Simulation summary

Y₂Cr₂Si₂C (201̄) (C2/m), Cr-terminated, with Si beneath
functional: DFT-r2SCAN
WF: 4.35 eV

Ca2B6O11 (P21/c), neutral Ca vacancy, site 4e at 0.03 0.01 0.28, Ca-rich
functional: DFT-r2SCAN
unrelaxed E_form: 11.69 eV
Δμ_tot: 2 μB